Computed values

At the r²SCAN level, C on Si's site next to Zr on Si's site in α-quartz SiO2 in P3221 (charge 0) shows an atoms-in-molecules (AIM) charge of one oxygen atom 0.7 Å from the defect's center of -1.25 e, an atoms-in-molecules (AIM) charge of one oxygen atom 2.0 Å from the defect's center of -1.39 e, an atoms-in-molecules (AIM) charge of one oxygen atom 2.4 Å from the defect's center of -1.40 e, a mean QTAIM charge q(O) of 2 atoms 2.6 Å from the centre of the defect of -1.42 e, an atoms-in-molecules (AIM) charge of one oxygen atom 2.9 Å from the defect's center of -1.44 e and an atoms-in-molecules (AIM) charge of one oxygen atom 3.2 Å from the defect's center of -1.45 e.
According to r²SCAN, a Zn atom (neighbours O at 1.91, 1.97, 1.98, 2.16 and 2.47 Å; nearest metal In at 2.99 Å) in InGaZnO$_{4}$ quenched into the amorphous state at 270 K ps⁻¹ (defect-free, melt-quenched sample 1) (remark: not checked against measurements; a learned potential made the glass) has an initial-state contribution to the Zn 1s binding energy shift from the average over Zn atoms in the defect-free film of 0.27 eV.